First-principles data

| Compound | Space group | Case | Functional | Remark | Result |
|---|---|---|---|---|---|
| Mn-for-Si substitution at the (110) twin boundary of MnP-structure NiSi | - | solute coverage 2.94 atoms/nm² | PBEsol | - | m_Mn, magnetic moment of the Mn solute 3.30 μB |
| Ir | Fm-3m | free-standing 0.19 nm thick (100) film, 1 atomic layer, 300 K, current along [001] | r2SCAN | not checked against measurements; the relaxation wasn't fully converged; magnetic here, unlike the bulk, perhaps spuriously; functionals differ widely on its moments | ballistic conductance per unit width at E − E$_F$ = -0.2 eV 7.65 G₀/nm; ballistic conductance per unit width at E − E$_F$ = -0.1 eV 7.61 G₀/nm; ballistic conductance per unit width at E − E$_F$ = +0.1 eV 7.25 G₀/nm; ballistic conductance per unit width at E − E$_F$ = +0.2 eV 6.99 G₀/nm |
| splitting of adsorbed Ta(NH)Br$_2$ into adsorbed TaNBr$_2$ and one hydrogen adatom on the nitrogen-terminated (10-11) plane of epsilon-phase TaN | - | - | harmonic transition-state theory on RPBE//rev-vdW-DF2 | - | log10 of the forward rate coefficient in s⁻¹ at 200 °C 3.2; log10 of the forward rate coefficient in s⁻¹ at 300 °C 4.9; log10 of the forward rate coefficient in s⁻¹ at 400 °C 6.1; 300 °C reverse rate constant per site at unit coverages, log10(k/s⁻¹) -1.3 |
| hydroxylated (-111) surface of monoclinic ZrO$_2$, with 4.5 bridging OH groups per nm² | - | reaction C6H11* + H2 → C6H12 + H* at a full inhibitor layer of 3-hexyne (bound by hexyne + H* → C6H11*; 3.0 per nm²), simulation cell cross-section 1.33 nm² | rev-vdW-DF2//r2SCAN+rVV10 | r2SCAN+rVV10 missed its lab check on layers' densities and losses; the reference surface relaxed to a lower form | energy of the transition state with respect to the separated reactants 2.54 eV; energy of the adsorbed products relative to the separated reactants -0.50 eV; reaction energy between isolated reactants and isolated products 0.02 eV; by-product desorption energy 0.52 eV |